Simulation summary

gas-phase reaction MoCl4(thf)2 → MoCl3(thf)2 + Cl, thf: tetrahydrofuran; a collision-limit estimate on r2SCAN-D4//PBE0-D3(BJ) (remark: not checked against measurements); log10 of an upper bound on the high-pressure rate constant in s⁻¹ at 200 °C -16.3; log10 of an upper bound on the high-pressure rate constant in s⁻¹ at 300 °C -10.5; log10 of an upper bound on the high-pressure rate constant in s⁻¹ at 400 °C -6.3